Simulation summary

Compound; Case; Method; Remark; In 3d core-level shift (CLS) averaged over 14 sites and referenced to the mean In binding energy in the defect-free film [eV]; Lowest of 14 site-resolved indium 3d binding-energy shifts, with the indium mean in the defect-free film taken as zero [eV]; Highest of 14 site-resolved indium 3d binding-energy shifts, with the indium mean in the defect-free film taken as zero [eV]; Site-to-site variation (1σ) in the In 3d core-level shift across 14 sites [eV]; Average In 3d binding energy shift of the 7 In atoms coordinated by 5 O, with respect to the In average in the defect-free film [eV]; Average In 3d binding energy shift of the 7 In atoms coordinated by 6 O, with respect to the In average in the defect-free film [eV]
a-InGaZnO4 model prepared by cooling at 3 K/ps; random atom, no defects; LAK ΔSCF on r2SCAN geometries; "not checked against measurements; a learned potential made the glass"; -0.09; -0.64; 0.37; 0.28; 0.02; -0.20